Simulation summary

In experiments on unstrained Bi2Te3 (rhombohedral, R-3m), the density is 7.85 g/cm³. In experiments on unstrained Bi2Te3 (tetradymite, R-3m), a = 4.38, c = 30.45 Å (298 K). PBE+D3(BJ) predicts that bismuth telluride (Bi₂Te₃) in R3̄m (biaxially strained by +0.8% in the (0001) plane) has a lattice parameter a of 4.428 Å, a unit-cell parameter c of 29.96 Å, a mass per unit volume of 7.839 g/cm³, an average distance from each atom to its closest neighbor of 3.111 Å, a minimum first-shell coordination distance d_min of Te of 3.077 Å and a longest Te–X distance (X = first-shell neighbor) of 3.250 Å.
PBE predicts that LaYNi₈B₂ in P6/mmm has a lattice parameter a of 5.015 Å and a unit-cell parameter c of 7.001 Å.